compound & symmetry & method & remark & result \\
\hline
Ni6CSi2 & P-62m & PW91 & - & volume 10.3 Å³/atom \\
SnSiGe$_2$ & Pmm2, no. 25 & MACE-MPA-0 (machine-learned potential) & - & shear modulus (Hill average) 28.18 GPa; Young's modulus (Hill average) 73.62 GPa; Poisson's ratio (Hill average) 0.306; Vickers hardness (empirical estimate) 4.255 GPa; longitudinal speed of sound in a polycrystal 4.579 km/s; transverse speed of sound in a polycrystal 2.419 km/s \\
ThCu$_4$Al$_8$ intermetallic & I4/mmm, no. 139 & PET-OMat-S (machine-learned potential) & - & volume 15.7 Å³/atom \\
Pd3In2CuSn2 & Pmm2 & MACE-MPA-0 (machine-learned potential) & doubtful: it relaxed to a cell whose proportions differ from the given one's by over 8% & bulk modulus 54 GPa \\